Simulation summary

According to r²SCAN, O3-NiO2 has a heat of formation of -0.89 eV per atom.
At the r²SCAN level, AlGeMn2Ni4 in P4/mmm, No. 123 shows a heat of formation of -0.39 eV per atom.
According to GGA-PBE, alpha-NaFeO2-type BiKS2 has a heat of formation of -0.81 eV per atom.
At the r2SCAN+D3 level, CaH2O2 in Cm, No. 8 shows a heat of formation of -2.00 eV per atom. In the lab, CaH2O2 (portlandite, P-3m1) shows a formation enthalpy of -985.2 kJ/mol (298.15 K).
According to r2SCAN+U, NaVWCl6 in P312 has a heat of formation of -1.45 eV per atom.
At the r²SCAN level, KScTe4 in P4/nbm, No. 125 shows a heat of formation of -0.96 eV per atom.
According to GGA-PBE, Au2Sr in P6/mmm, No. 191 has a heat of formation of -0.74 eV per atom.
At the r²SCAN level, Tl3VO4 in P213 shows a heat of formation of -1.66 eV per atom.